Simulation summary

formula & symmetry & system & method & result \\
\hline
Ti3TaCo4Cu4 & Pmm2 & - & MACE-MPA-0 (machine-learned potential) & formation energy -0.10 eV atom⁻¹ \\
high-pressure clinoenstatite (MgSiO₃) & - & ε_biax = -1% in the (100) plane & DFT (r2SCAN) & distance from Mg to its farthest first-shell neighbor 2.258 Å; out-of-plane strain normal to (100) 0.432 % \\
BaSrCl₄ & No. 123 & - & DFT (r2SCAN) & Hill shear modulus 13.72 GPa; E_VRH 36.39 GPa; elastic stiffness constant C11 52.33 GPa; elastic stiffness constant C12 31.17 GPa; elastic stiffness constant C13 20.79 GPa \\
HfZrCo₂Au₂Zn₂ & No. 115 & - & WC & magnetic moment 0.23 μB per atom \\